Calculated properties

- the transition state of the gas-phase reaction Hf(N(CH3)2)4 + Si(NH2)4 → Hf(NHSi(NH2)3)(N(CH3)2)3 + HN(CH3)2, singlet path; second reactant: a molecular model of an amino group; surface modeled: silicon nitride: ωB97X-D3(BJ) (remark: another of the model's groups binds in the highest saddle, which may lie too low) magnitude of the imaginary frequency 1085 cm-1, Hf-N distance (additional bond between the two reactants) 2.43 Å, Hf-N Mayer bond order (additional bond between the two reactants) 0.39, total Hirshfeld charge on the first reactant's atoms -0.15 e
- the transition state of the gas-phase abstraction Pt(MeCp)(CH3)3 + CH3 → Pt(MeCp)(CH2)(CH3)2 + CH4, doublet path: ωB97X-D3(BJ) magnitude of the imaginary frequency 1806 cm-1, total Hirshfeld charge on the first reactant's atoms 0.05 e, net spin population on the first reactant's atoms 0.49
- ZrF4 + SiH4 → Zr(SiH3)F3 + HF silylation transition state in the gas phase, singlet reaction channel: ωB97X-D3(BJ) magnitude of the imaginary frequency 393 cm-1, total Hirshfeld charge on the first reactant's atoms -0.05 e
- transition state of the gas-phase oxygen transfer Ru(dmbd)(CO)2 + N2O → RuO(dmbd)(CO)2 + N2, singlet path; dmbd: 2,3-dimethylbutadiene: ωB97X-D3(BJ) (remark: spin-contaminated) magnitude of the imaginary frequency 671 cm-1, total Hirshfeld charge on the first reactant's atoms 0.30 e, magnitude of the net spin population on the first reactant's atoms 0.58
- transition structure for the gas-phase addition of NH3 to the OSiH2OSiH2OSiH2 ring to form NH2SiH2OSiH2OSiH2OH, singlet path; second reactant: a molecular model of a siloxane ring of three Si; surface modeled: silica: ωB97X-D3(BJ) magnitude of the imaginary frequency 313 cm-1, total Hirshfeld charge on the first reactant's atoms 0.31 e
- the transition state of the gas-phase reaction Si(OCH3)3(CH2CH2CH3) + B(OH)(OSiH3)2 → Si(OCH3)2(CH2CH2CH3)(OB(OSiH3)2) + CH3OH, singlet path; second reactant: a molecular model of boron's hydroxyl; surface modeled: silica: ωB97X-D3(BJ) magnitude of the imaginary frequency 290 cm-1, total Hirshfeld charge on the first reactant's atoms 0.18 e
- the transition state of the gas-phase ligand exchange Rh(cod)Cp + AlCl3 → Rh(cod)Cl + AlCpCl2, singlet path, step 1 of 2; cod: 1,5-cyclooctadiene: ωB97X-D3(BJ) magnitude of the imaginary frequency 38 cm-1, total Hirshfeld charge on the first reactant's atoms 0.35 e
- transition state of the gas-phase reaction RuCp2 + Si(OH)3(Si(OH)3) → Ru(Si(OH)3)Cp + Si(OH)3(cyclo[CHCHCHCHCH]), singlet path, step 1 of 2; second reactant: a molecular model of an oxygen vacancy, which is an Si-Si bond; surface modeled: silica: ωB97X-D3(BJ) magnitude of the imaginary frequency 208 cm-1, Ru-Si distance (additional bond between the two reactants) 2.84 Å, Ru-Si Mayer bond order (additional bond between the two reactants) 0.34, total Hirshfeld charge on the first reactant's atoms 0.24 e
- TS for the abstraction BBr3 + SiH3 → BBr2 + SiH3Br in the gas phase, doublet pathway: ωB97X-D3(BJ) magnitude of the imaginary frequency 162 cm-1, B-Si distance (additional bond between the two reactants) 2.56 Å, B-Si Mayer bond order (additional bond between the two reactants) 0.31, total Hirshfeld charge on the first reactant's atoms -0.07 e, net spin population on the first reactant's atoms 0.80
- transition state of the gas-phase reaction Si(CH3)2(N(CH3)2)2 + HOSiH2OSiH2OH → Si(CH3)2(N(CH3)2)(OSiH2OSiH2OH) + HN(CH3)2, singlet path; path: proton relay through the neighboring OH; second reactant: a molecular model of a pair of neighbouring silanols; surface modeled: silica: ωB97X-D3(BJ) magnitude of the imaginary frequency 231 cm-1, N-Si distance (additional bond between the two reactants) 2.18 Å, N-Si Mayer bond order (additional bond between the two reactants) 0.41, total Hirshfeld charge on the first reactant's atoms 0.40 e
- transition state of the gas-phase reaction Si(CH3)3(N(CH3)2) + Si(OH)(OSiH3)3 → Si(OH)(CH3)3 + Si(OSiH3)3(N(CH3)2), singlet path; second reactant: a molecular model of a lone silanol; surface modeled: silica: ωB97X-D3(BJ) magnitude of the imaginary frequency 85 cm-1, total Hirshfeld charge on the first reactant's atoms 0.18 e
- transition state of the gas-phase ligand metathesis of AlH(CH3)2 with BCl3 yielding AlH(CH3)Cl and BCl2CH3, singlet reaction channel: ωB97X-D3(BJ) magnitude of the imaginary frequency 290 cm-1, total Hirshfeld charge on the first reactant's atoms -0.11 e
- activated complex of the insertion SiCl(CH3)3(g) + SiCl2(g) → CH3Si(CH3)2SiCl3(g), singlet reaction channel: ωB97X-D3(BJ) magnitude of the imaginary frequency 232 cm-1, total Hirshfeld charge on the first reactant's atoms 0.12 e
- transition state of the gas-phase oxygen transfer Ru(PhEt) + N2O → RuO(PhEt) + N2, triplet path, step 1 of 2; PhEt: ethylbenzene: ωB97X-D3(BJ) magnitude of the imaginary frequency 67 cm-1, Ru-N distance (additional bond between the two reactants) 2.05 Å, Ru-N Mayer bond order (additional bond between the two reactants) 0.56, total Hirshfeld charge on the first reactant's atoms 0.45 e, net spin population on the first reactant's atoms 1.11
- transition state of the gas-phase ligand metathesis of Ga(CH3)3 with SiH(CH3)3 yielding GaH(CH3)2 and Si(CH3)4, singlet reaction channel: ωB97X-D3(BJ) magnitude of the imaginary frequency 257 cm-1, Ga-Si distance (additional bond between the two reactants) 2.68 Å, Ga-Si Mayer bond order (additional bond between the two reactants) 0.27, total Hirshfeld charge on the first reactant's atoms -0.06 e
- transition state of the gas-phase abstraction Ru(C6H6)(chd) + OH → Ru(cyclo[CH2CHCHCHCHCH])(C6H6) + H2O, doublet path; chd: 1,3-cyclohexadiene: ωB97X-D3(BJ) magnitude of the imaginary frequency 1632 cm-1, Ru-O distance (additional bond between the two reactants) 2.12 Å, Ru-O Mayer bond order (additional bond between the two reactants) 0.46, total Hirshfeld charge on the first reactant's atoms 0.16 e, net spin population on the first reactant's atoms 0.93
- TaCl5 + SiHCl3 → Ta(SiCl3)Cl4 + HCl silylation transition state in the gas phase, singlet reaction channel: ωB97X-D3(BJ) magnitude of the imaginary frequency 215 cm-1, Ta-Cl distance (additional bond between the two reactants) 2.97 Å, Ta-Cl Mayer bond order (additional bond between the two reactants) 0.23, total Hirshfeld charge on the first reactant's atoms -0.05 e
- transition state of the gas-phase ligand metathesis of SiH2Cl2 with SiH3N(CH3)2 yielding SiHCl2N(CH3)2 and SiH4, singlet reaction channel: ωB97X-D3(BJ) magnitude of the imaginary frequency 338 cm-1, Si-Si distance (additional bond between the two reactants) 2.80 Å, Si-Si Mayer bond order (additional bond between the two reactants) 0.19, total Hirshfeld charge on the first reactant's atoms -0.11 e
- transition structure for the gas-phase addition of Al(CH3)3 to the NHSiH2NHSiH2 ring to form Al(NHSiH2NHSiH2CH3)(CH3)2, singlet path; second reactant: a molecular model of a silazane ring of two Si; surface modeled: silicon nitride: ωB97X-D3(BJ) magnitude of the imaginary frequency 234 cm-1, Al-Si distance (additional bond between the two reactants) 2.74 Å, Al-Si Mayer bond order (additional bond between the two reactants) 0.17, total Hirshfeld charge on the first reactant's atoms -0.04 e
- transition state of the gas-phase ligand exchange Rh(CH2CHCH2)3 + SiH3N(CH3)2 → Rh(CH2CHCH2)2(N(CH3)2) + SiH3CH2CHCH2, reaction step 2 of 2 on the singlet potential energy surface: ωB97X-D3(BJ) magnitude of the imaginary frequency 42 cm-1, total Hirshfeld charge on the first reactant's atoms 0.21 e
- transition state of the gas-phase ligand exchange MoH2Cp2 + AlI3 → MoHCp2I + AlHI2, singlet reaction channel: ωB97X-D3(BJ) magnitude of the imaginary frequency 307 cm-1, Mo-Al distance (additional bond between the two reactants) 3.55 Å, Mo-Al Mayer bond order (additional bond between the two reactants) 0.13, total Hirshfeld charge on the first reactant's atoms 0.42 e
- the transition state of the gas-phase silylation SiH(CH3)3 + SiH4 → CH3Si(CH3)2SiH3 + H2, singlet path: ωB97X-D3(BJ) magnitude of the imaginary frequency 933 cm-1, Si-H distance (additional bond between the two reactants) 2.18 Å, Si-H Mayer bond order (additional bond between the two reactants) 0.16, total Hirshfeld charge on the first reactant's atoms 0.11 e
- VOCl3 + Si2H6 → VO(SiH3)Cl2 + SiH3Cl silylation transition state in the gas phase, singlet reaction channel: ωB97X-D3(BJ) magnitude of the imaginary frequency 159 cm-1, V-Si distance (additional bond between the two reactants) 2.77 Å, V-Si Mayer bond order (additional bond between the two reactants) 0.25, total Hirshfeld charge on the first reactant's atoms -0.22 e
- TS of the protolysis SiH2I2(g) + HCl(g) → SiHClI2(g) + H2(g), singlet reaction channel: ωB97X-D3(BJ) magnitude of the imaginary frequency 915 cm-1, Si-H distance (additional bond between the two reactants) 1.80 Å, Si-H Mayer bond order (additional bond between the two reactants) 0.21, total Hirshfeld charge on the first reactant's atoms 0.13 e
- transition state of the gas-phase ligand exchange Pt(MeCp)(CH3)3 + AlH(CH3)2 → PtH(MeCp)(CH3)2 + Al(CH3)3, reaction step 2 of 2 on the singlet potential energy surface: ωB97X-D3(BJ) magnitude of the imaginary frequency 155 cm-1, Pt-Al distance (additional bond between the two reactants) 2.64 Å, Pt-Al Mayer bond order (additional bond between the two reactants) 0.27, total Hirshfeld charge on the first reactant's atoms 0.06 e
- transition state of the gas-phase oxygen transfer Ru(tmm)(CO)2 + N2O → RuO(tmm)(CO)2 + N2, triplet path; tmm: trimethylenemethane: ωB97X-D3(BJ) magnitude of the imaginary frequency 198 cm-1, Ru-N distance (additional bond between the two reactants) 2.34 Å, Ru-N Mayer bond order (additional bond between the two reactants) 0.18, total Hirshfeld charge on the first reactant's atoms 0.34 e, net spin population on the first reactant's atoms 0.72
- the transition state of the gas-phase ligand exchange SiCl4 + SiH4 → SiHCl3 + SiH3Cl, singlet path: ωB97X-D3(BJ) magnitude of the imaginary frequency 259 cm-1, Si-Si distance (additional bond between the two reactants) 2.97 Å, Si-Si Mayer bond order (additional bond between the two reactants) 0.15, total Hirshfeld charge on the first reactant's atoms -0.03 e
- the transition state of the gas-phase ligand exchange WF6 + Al(N(CH3)2)3 → W(N(CH3)2)F5 + Al(N(CH3)2)2F, singlet path, step 1 of 2: ωB97X-D3(BJ) magnitude of the imaginary frequency 124 cm-1, total Hirshfeld charge on the first reactant's atoms 0.13 e
- transition state of the gas-phase reaction HfCp2Cl2 + cyclo[OSiH2OSiH2OSiH2] → Hf(OSiH2OSiH2OSiH2Cl)Cp2Cl, singlet path; second reactant: a molecular model of a siloxane ring of three Si; surface modeled: silica: ωB97X-D3(BJ) magnitude of the imaginary frequency 92 cm-1, total Hirshfeld charge on the first reactant's atoms 0.25 e
- the transition state of the gas-phase reaction RuO4 + SiCl(OSiH3)3 → RuO3(OSi(OSiH3)3)Cl, singlet path; second reactant: a molecular model of a chloride; surface modeled: silica: ωB97X-D3(BJ) magnitude of the imaginary frequency 127 cm-1, total Hirshfeld charge on the first reactant's atoms 0.21 e
- the transition state of the gas-phase reaction WCl5 + cyclo[NHSiH2NHSiH2] → W(NHSiH2NHSiH2Cl)Cl4, doublet path; second reactant: a molecular model of a silazane ring of two Si; surface modeled: silicon nitride: ωB97X-D3(BJ) magnitude of the imaginary frequency 122 cm-1, total Hirshfeld charge on the first reactant's atoms -0.03 e, net spin population on the first reactant's atoms 0.99
- activated complex of the insertion WOF4(g) + SiCl2(g) → WO(SiCl2F)F3(g), singlet reaction channel: ωB97X-D3(BJ) magnitude of the imaginary frequency 275 cm-1, total Hirshfeld charge on the first reactant's atoms -0.07 e